Computed values

Within MACE-MPA-0 (machine-learned potential), a sheet of GaS (remark: without LO-TO splitting) is found to have a highest zone-center phonon of 327 cm⁻¹.